Calculated properties

Crystal	Space group	Functional	Result
Al(OH)F2	I4_122, #98	PBE	crystallographic density Dx 2.23 g/cc; energy relative to competing phases 10 meV per atom; energy of cohesion 4.91 eV/atom
KNaOs2O6	Imma, #74	r2SCAN	crystallographic density Dx 6.61 g/cc; energy of cohesion 4.91 eV/atom; DOS at EF 0.107 per eV per atom